First-principles data

the Ti monomer at an A step (square microfacet) on Re(0001) was studied in r²SCAN+rVV10, where its nearest-neighbour distance to Re at the foot of the step equals 2.54 Å, its AIM atomic charge at the step's foot equals 1.11 e and its magnitude of the Hirshfeld spin moment at the step's foot equals 0.00 μB.